* plasma-free ALD of Ru on Ru(10-11) with Ru(CH2=CHCH=CH2)(C6H5C2H5) dosed first and N2H4 second, doses: 10 Pa for 2 s then 100 Pa for 10 s, with 5 s purges, PhEt: ethylbenzene: a mean-field microkinetic model on RPBE//rev-vdW-DF2 (worse than guessing on published processes) (remark: this model missed its lab check; the precursor already loosens a ligand as it lands; the model has no sink for the precursor's carbon, so any that stays limits growth; near this end, the cycles swing, perhaps falsely, and their mean is taken) T_min of the ALD window (scan range 50–400 °C) 300 °C